a-SiO₂ (4.1 OH/nm²), Si atom (in C2H7O3Si; bonded to 3 O, and to O of the surface) of the adsorbed product of the step O-Si(OMe)3* + H2O → O-Si(OH)(OMe)2* + MeOH (earlier: Si(OMe)4 binds at O-H and loses OMe as MeOH), adsorbate coverage of 0.69 per nm² by PBEsol ΔSCF on r2SCAN+rVV10 geometries (remark: not checked against measurements; one small patch, and a learned potential made the glass; the surface is metastable, as it has a lower form; the product may have lower forms) => core-level Si 2p3/2 binding-energy shift (relative to Si bonded to 4 O in gaseous Si(OMe)4) 0.38 eV
bare W(110), Si atom (in SiH; bonded to H, and to 4 W of the surface) of the adsorbed product of the step SiH2* → SiH* + H* (earlier: SiH4 dissociates at its bond to H, then the fragment gives H to the face), coverage 0.88 per nm² by RPBE ΔSCF on r2SCAN+rVV10 geometries (remark: not checked against measurements; the product may have lower forms) => core-level Si 2p3/2 binding-energy shift (relative to Si bonded to 4 H in gaseous SiH4, after adding the adsorbate-free surface's work function) -3.69 eV
TiN(111), with a full layer of NH in the places of the next N, Si atom (in Cl3Si; bonded to 3 Cl, and to N of the surface) of the adsorbed product of the step N-H* + SiCl4 → N-SiCl3* + HCl, coverage 1.08 per nm² by RPBE ΔSCF on r2SCAN+rVV10 geometries (remark: not checked against measurements; an idealized termination; the product may have lower forms) => core-level Si 2p3/2 binding-energy shift (relative to Si bonded to 4 Cl in gaseous SiCl4, after adding the adsorbate-free surface's work function) -4.86 eV
amorphous HfO₂ with 6.7 F atoms/nm², Si atom (bonded to N and 3 C; one of 2 alike) of intact adsorbed SiMe3(NHSiMe3), adsorbate coverage of 0.84 per nm² by PBEsol ΔSCF on r2SCAN+rVV10 geometries (remark: not checked against measurements; one small patch, and a learned potential made the glass; the surface is metastable, as it has a lower form) => core-level Si 2p3/2 binding-energy shift (relative to Si bonded to N and 3 C in gaseous SiMe3(NHSiMe3)) 0.39 eV